Calculated properties

Crystal, Symmetry, System, Theory, Remark, Result
BaPtSb, P-6m2, r2SCAN-optimized geometry, HSE06 + Boltzmann transport with a constant mean free path, "not checked against measurements; without dispersion, so weakly bound layers or chains may lie too far apart", "transverse orbital magnetoresistance Δρ/ρ (averaged over three axes, with field times mean free path at 100 T nm) 0.14 %; transverse orbital magnetoresistance Δρ/ρ (averaged over three axes, with field times mean free path at 1000 T nm) 9.5 %; longitudinal orbital magnetoresistance Δρ/ρ (averaged over three axes, with field times mean free path at 100 T nm) 0.052 %; longitudinal orbital magnetoresistance Δρ/ρ (averaged over three axes, with field times mean free path at 1000 T nm) 1.6 %"
substitutional Al on one Si site 1.4 Å below the Si-terminated NiSi2(111) surface, -, -, rev-vdW-DF2, this method missed its lab check on pure metals, "substitution energy (Al taken from solid Al, Si returned to solid Si) -0.51 eV; segregation energy (from the like site 4.6 Å deep, negative if this site is favored) 0.28 eV"
"aqueous conversion of [Ga(NO2)(H2O)5]²⁺ (octahedral, singlet, ligand bound by 1 O) to [Ga(NO2)(H2O)5]²⁺ (octahedral, singlet, ligand bound by 1 N)", -, "ligand, in any protonation state: nitrite", LC-ωPBE-D3(BJ)/SMD//B3LYP-D4 with no outer waters, not checked against measurements, standard Gibbs energy change at 25 °C 16.6 kJ/mol
the gas-phase reaction Fe(C6H6)(chd) → Fe(chd) + C6H6, -, "chd: 1,3-cyclohexadiene", PBE0-D3(BJ), not checked against measurements, bond dissociation enthalpy at 298 K 179.5 kJ/mol; reaction entropy at 298 K and 1 bar 205 J/(mol K)
wurtzite AlN with 16.7% Ca and 8.33% V on the cation sublattice, -, "zero external stress, random alloy modelled by one Al36Ca8V4N48 SQS, no domain walls", HSE06 hybrid DFT, not checked against measurements, elastic constant C11 291 GPa; elastic constant C12 123 GPa; elastic constant C13 111 GPa; elastic constant C33 261 GPa; elastic constant C44 84 GPa
gas-phase ion-pair formation e⁻ + HfEt(NMe2)3 → Hf(NMe2)3⁺ + C2H5⁻ + e⁻, -, -, r2SCAN-D4//ωB97X-D3(BJ), not checked against measurements, thermochemical threshold energy at 0 K 8.63 eV
pair of neutral Cs and Ta atoms in vacuum, -, "lowest-energy state found, μ > 0 for Ta(δ+) polarity", scalar-relativistic r2SCAN, -, dipole moment (0.9 Å apart) -5.36 D; dipole moment (1 Å apart) -4.20 D; dipole moment (1.1 Å apart) -2.93 D; dipole moment (1.2 Å apart) -1.96 D; dipole moment (1.3 Å apart) -1.04 D; dipole moment (1.4 Å apart) -0.57 D
gas-phase dissociative ionization e⁻ + In(C5Me5)Me → InMe + C5Me5⁺ + 2 e⁻, -, -, B2GP-PLYP-D3(BJ)//ωB97X-D3(BJ), not checked against measurements, thermochemical threshold energy at 0 K 7.83 eV
bimolecular gas-phase addition step CH3OH + WOCl4 → W(CH3O)(OH)Cl4, -, -, transition-state theory with Eckart tunneling on r2SCAN-D4//ωB97X-D3(BJ) (ωB97X-V for some structures), not checked against measurements; may be far slower at low pressure, "log10 of the rate constant in cm³ molecule⁻¹ s⁻¹ (100 °C, high-pressure limit) -20.1; log10 of the rate constant in cm³ molecule⁻¹ s⁻¹ (200 °C, high-pressure limit) -19.0; log10 of the rate constant in cm³ molecule⁻¹ s⁻¹ (300 °C, high-pressure limit) -18.2; log10 of the rate constant in cm³ molecule⁻¹ s⁻¹ (400 °C, high-pressure limit) -17.6"
"beryllium-doped Hf0.5Zr0.5O2 in the polar Pca2_1 phase, Be on 6.25% of cation sites with compensating V_O on 3.12% of O sites", -, "stress-free, one Hf15Zr15Be2O62 SQS, monodomain, 1 = long axis, 3 = polarization direction with fluorite as the nonpolar reference", HSE06 hybrid DFT, not checked against measurements, "piezoelectric constant d33 -0.2 pm/V; piezoelectric constant d31 -3.0 pm/V; piezoelectric constant d32 -1.5 pm/V; piezoelectric constant d15 -1.2 pm/V; piezoelectric constant d24 8.7 pm/V; piezoelectric constant d33,f of a clamped film (along c) -1.45 pm/V"
silicon-rich amorphous SiN:H containing 13 at.% hydrogen (modeled as Si52N56H16), -, "reaction Si-H + H2O → Si-OH + H2 of one molecule with one Si-H bond, at one 1.48 Å bond picked as typical, with the attacked Si bonded to 1 H, 2 N and 1 Si, and the leaving H to 1 Si", r2SCAN on r2SCAN+rVV10 geometries, the same calculation in r2SCAN+rVV10 missed its lab check on reaction energies; the glass is a bond-switching model, "reaction energy (from the free gas and the empty glass, with the by-product removed to the gas, negative if favourable) -0.90 eV"
amorphous In-Ga-Zn-O (In:Ga:Zn = 5:1:3), -, "O atom (bonded to 1 In, 1 Ga and 2 Zn; 3.02 Å from the defect) at an O vacancy holding one H (charge +1; as H on metal; the missing O was bonded to 1 Ga and 2 Zn; nearest metals Ga at 1.8 Å, Zn at 2.0 Å, Zn at 2.3 Å, Zn at 2.9 Å and Zn at 3.2 Å)", r2SCAN meta-GGA, such values missed their lab check; a learned potential made the glass, quadrupole coupling C_Q of ¹⁷O -1.82 MHz; field-gradient asymmetry η 0.62
amorphous Al2O3 surface with an OH density of 7.2 nm⁻², -, "WF6 adsorbed on a full inhibitor layer of acetic acid (bound by AcOH + OH* → C2H3O2* + H2O; 5.4 per nm²), less one molecule per cell,, 1.11 nm² surface unit cell", optB88-vdW//r2SCAN+rVV10, not checked against measurements; one patch of a glass that a learned potential made; the reference layer relaxed to a lower form; the slab has a lower form, molecular adsorption energy (negative if bound) -0.66 eV
the reaction Ru(cyclo[CCHCHCHCHCH])(chd)* → Ru(chd)* + cyclo[CCHCHCHCHCH]* on Ru(10-11), -, "chd: 1,3-cyclohexadiene", optB88-vdW//rev-vdW-DF2, this method puts whole depositions too far uphill, reaction energy (each species adsorbed separately) -0.17 eV
amorphous In-Ga-Zn oxide (In:Ga:Zn = 1:1:4), -, "Zn atom (neighbours O at 1.97, 2.04 and 2.06 Å; nearest metal Zn at 2.74 Å; 1.7 Å from the defect) with the most spin in its sphere at an O vacancy (charge +1; the missing O was bonded to 1 In and 3 Zn; nearest metals Zn at 1.7 Å, Zn at 1.7 Å, Zn at 1.9 Å, In at 2.4 Å and Ga at 3.6 Å)", HSE06 on r2SCAN geometries, a learned potential made the glass; this form is never the stable one in HSE06, net s spin on the atom (in its PAW sphere) 0.067 electrons; net p spin on the atom (in its PAW sphere) 0.044 electrons; net d spin on the atom (in its PAW sphere) 0.000 electrons
AlH3Cl* + Cu* -> AlH2Cl* + CuH* step on the Al-terminated θ-CuAl2(001) slab, -, -, harmonic transition-state theory on rev-vdW-DF2, this method missed its lab check on barriers; the surface itself rearranges; the saddle has no imaginary mode on a rigid slab, "log10 of the forward rate constant in s⁻¹ (200 °C, per site at unit coverages) 10.2; log10 of the forward rate constant in s⁻¹ (300 °C, per site at unit coverages) 10.7; log10 of the forward rate constant in s⁻¹ (400 °C, per site at unit coverages) 11.0"